DFT results

Calculations on the reaction Al(Me-amd)(CH3)* → Al(CH3)* + Me-amd* on Ru(0001) (Me-amd: N,N'-dimethylacetamidinate) with harmonic transition-state theory on optB88-vdW//rev-vdW-DF2 (remark: the same calculation in rev-vdW-DF2 missed its lab check on barriers) yield a base-10 logarithm of the forward reaction rate constant in s⁻¹ at 200 °C of 9.5, a base-10 logarithm of the forward reaction rate constant in s⁻¹ at 300 °C of 10.2, a base-10 logarithm of the forward reaction rate constant in s⁻¹ at 400 °C of 10.8 and a log10 of the reverse reaction rate per site in s⁻¹ at unit coverages and 300 °C of 9.7.

Calculations on the reaction CH2CHCHCCH2* → CH2CCHCCH2* + H* on Ni/Si-terminated NiSi(010) (axes b < a < c) with harmonic transition-state theory on r2SCAN+rVV10//rev-vdW-DF2 (remark: the same calculation in rev-vdW-DF2 missed its lab check on barriers; only an estimate, as no saddle converged) yield a base-10 logarithm of the forward reaction rate constant in s⁻¹ at 200 °C of 3.6, a base-10 logarithm of the forward reaction rate constant in s⁻¹ at 300 °C of 5.2, a base-10 logarithm of the forward reaction rate constant in s⁻¹ at 400 °C of 6.4, a log10 of the reverse reaction rate per site in s⁻¹ at unit coverages and 300 °C of 4.1 and a common logarithm of the reaction probability per molecule striking the surface from the gas at 300 °C of 0.0.

Calculations on CH3N(C)CH2(ads) → CH3NC(ads) + CH2(ads) on Mo(110) with harmonic transition-state theory on optB88-vdW//rev-vdW-DF2 (remark: the same calculation in rev-vdW-DF2 missed its lab check on barriers) yield a base-10 logarithm of the forward reaction rate constant in s⁻¹ at 200 °C of 8.1, a base-10 logarithm of the forward reaction rate constant in s⁻¹ at 300 °C of 9.1, a base-10 logarithm of the forward reaction rate constant in s⁻¹ at 400 °C of 9.8 and a log10 of the reverse reaction rate per site in s⁻¹ at unit coverages and 300 °C of -1.5.

With harmonic transition-state theory on optB88-vdW//rev-vdW-DF2, we obtain for BN* → B* + N* on Rh(211) (remark: the same calculation in rev-vdW-DF2 missed its lab check on barriers) a base-10 logarithm of the forward reaction rate constant in s⁻¹ at 200 °C of -0.7, a base-10 logarithm of the forward reaction rate constant in s⁻¹ at 300 °C of 1.7, a base-10 logarithm of the forward reaction rate constant in s⁻¹ at 400 °C of 3.3 and a log10 of the reverse reaction rate per site in s⁻¹ at unit coverages and 300 °C of 2.8.

With harmonic transition-state theory on optB88-vdW//rev-vdW-DF2, we obtain for ligand dissociation (Al(N(CH3)2)3Cl* → Al(N(CH3)2)2Cl* + N(CH3)2*) on the Al termination of Al3Ti(110) (remark: the same calculation in rev-vdW-DF2 missed its lab check on barriers) a base-10 logarithm of the forward reaction rate constant in s⁻¹ at 200 °C of 8.2, a base-10 logarithm of the forward reaction rate constant in s⁻¹ at 300 °C of 9.1, a base-10 logarithm of the forward reaction rate constant in s⁻¹ at 400 °C of 9.7 and a log10 of the reverse reaction rate per site in s⁻¹ at unit coverages and 300 °C of 1.1.

Calculations on CH3CHC* → CH2CHC* + H* on Ir(211) with harmonic transition-state theory on r2SCAN+rVV10//rev-vdW-DF2 (remark: the same calculation in rev-vdW-DF2 missed its lab check on barriers) yield a base-10 logarithm of the forward reaction rate constant in s⁻¹ at 200 °C of 9.6, a base-10 logarithm of the forward reaction rate constant in s⁻¹ at 300 °C of 10.1, a base-10 logarithm of the forward reaction rate constant in s⁻¹ at 400 °C of 10.4 and a log10 of the reverse reaction rate per site in s⁻¹ at unit coverages and 300 °C of 3.4.

Calculations on the reaction SiCl3I* → SiCl3* + I* on Si-terminated IrSi(011) (axes b < a < c) with harmonic transition-state theory on rev-vdW-DF2 (remark: this method missed its lab check on barriers) yield a base-10 logarithm of the forward reaction rate constant in s⁻¹ at 200 °C of 9.9, a base-10 logarithm of the forward reaction rate constant in s⁻¹ at 300 °C of 10.4, a base-10 logarithm of the forward reaction rate constant in s⁻¹ at 400 °C of 10.8, a log10 of the reverse reaction rate per site in s⁻¹ at unit coverages and 300 °C of -4.5 and a common logarithm of the reaction probability per molecule striking the surface from the gas at 300 °C of -1.1.

Calculations on Al(C2H5)3Br* → Al(C2H5)2Br* + C2H5* on Al/Sc-terminated Al3Sc(111) with harmonic transition-state theory on optB88-vdW//rev-vdW-DF2 (remark: the same calculation in rev-vdW-DF2 missed its lab check on barriers; DFT didn't follow the whole path) yield a base-10 logarithm of the forward reaction rate constant in s⁻¹ at 200 °C of 8.0, a base-10 logarithm of the forward reaction rate constant in s⁻¹ at 300 °C of 8.7, a base-10 logarithm of the forward reaction rate constant in s⁻¹ at 400 °C of 9.1 and a log10 of the reverse reaction rate per site in s⁻¹ at unit coverages and 300 °C of 4.9.

With harmonic transition-state theory on RPBE//rev-vdW-DF2, we obtain for bond scission in CCCC* to give CCC* and a carbon adatom on the Ru/Si-terminated (110) facet of RuSi in its CsCl-type phase (remark: the surface itself rearranges) a base-10 logarithm of the forward reaction rate constant in s⁻¹ at 200 °C of -4.4, a base-10 logarithm of the forward reaction rate constant in s⁻¹ at 300 °C of -1.3, a base-10 logarithm of the forward reaction rate constant in s⁻¹ at 400 °C of 0.9 and a log10 of the reverse reaction rate per site in s⁻¹ at unit coverages and 300 °C of 1.5.

With harmonic transition-state theory on optB88-vdW//rev-vdW-DF2, we obtain for decomposition of surface-bound cyclo[CH(SiI3)CHCHCHCH] to surface cyclopentadienyl and surface SiI3 on TaSi2(10-12) terminated by Si (remark: the same calculation in rev-vdW-DF2 missed its lab check on barriers) a base-10 logarithm of the forward reaction rate constant in s⁻¹ at 200 °C of 5.1, a base-10 logarithm of the forward reaction rate constant in s⁻¹ at 300 °C of 6.7, a base-10 logarithm of the forward reaction rate constant in s⁻¹ at 400 °C of 7.9, a log10 of the reverse reaction rate per site in s⁻¹ at unit coverages and 300 °C of -0.4 and a common logarithm of the reaction probability per molecule striking the surface from the gas at 300 °C of -0.8.

Calculations on splitting of chemisorbed SiBr2CH3 into adsorbed SiBrCH3 and a bromine adatom on Si-terminated NbSi2(10-12) with harmonic transition-state theory on rev-vdW-DF2 (remark: this method missed its lab check on barriers; no saddle, as the path falls straight to the products) yield a base-10 logarithm of the forward reaction rate constant in s⁻¹ at 200 °C of 11.8, a base-10 logarithm of the forward reaction rate constant in s⁻¹ at 300 °C of 11.9, a base-10 logarithm of the forward reaction rate constant in s⁻¹ at 400 °C of 12.0 and a log10 of the reverse reaction rate per site in s⁻¹ at unit coverages and 300 °C of 8.2.

Calculations on the decomposition TiI3* → TiI2* + I* over Al-terminated γ-TiAl(110) with harmonic transition-state theory on optB88-vdW//rev-vdW-DF2 (remark: the same calculation in rev-vdW-DF2 missed its lab check on barriers) yield a base-10 logarithm of the forward reaction rate constant in s⁻¹ at 200 °C of 9.4, a base-10 logarithm of the forward reaction rate constant in s⁻¹ at 300 °C of 9.9, a base-10 logarithm of the forward reaction rate constant in s⁻¹ at 400 °C of 10.2 and a log10 of the reverse reaction rate per site in s⁻¹ at unit coverages and 300 °C of 11.5.